DFT results

crystal	case	functional	remark	desorption energy of the volatile etch product [eV]
fluorinated rutile SnO$_{2}$(110) surface with F coverage of 9.3 nm⁻²	reaction Sn(py)* + 4 F* → Sn vacancy + SnF4(py)(g) (py = pyridine) at a top Sn atom (originally bonded to 5 O and 1 F), surface unit cell of 1.29 nm²	RPBE//r2SCAN+rVV10	not checked against measurements; a state may be metastable; sensitive to the slab's thickness	0.23